Formula; System; Theory; Remark; Hf 4f7/2 relative binding energy (substrate line set to zero) [eV]; Hf 4f7/2 initial-state shift vs. the substrate line [eV]; Final-state relaxation term in BE(Hf 4f7/2) − BE(substrate Hf 4f7/2) [eV]
hydroxylated m-HfO₂(1̄11) with terminal and bridging OH coverages of 2.3 and 2.3 nm⁻²; "surface Hf atom (bonded to 7 O; 1.8 Å below the adsorbate-free surface's top heavy atom) beside reacted SiMe3(OMe) (split into C3H9Si (on O) and CH3O (on Hf)), adsorbed at a surface density of 0.76 × 10¹⁴ per cm²"; r²SCAN ΔSCF on r²SCAN+rVV10 geometries; "its lab check passed, but had no case like this; other products may be lower; less sure for a transition metal in a compound"; 0.17; 0.11; 0.06